Calculated properties

Pt₅PdCu₄ in P4/mmm by PET-OMat-S (machine-learned potential) -> formation energy -0.11 eV per atom